tetragonal intermetallic TiW3Cu4 [I4mm] was studied in vdW-DF-cx, where its DOS near EF (about ±0.4 eV) equals 0.799 states/eV per atom and its ΔE_mix vs. P4/nmm TiCu and P4/nmm WCu equals 27.03 meV/atom.